Computed values

Q: What does PBEsol give for orthorhombic ScWO4 [Cmmm] (keeping the DyWO4 lattice)?
A: The computed band gap is 0.00 eV.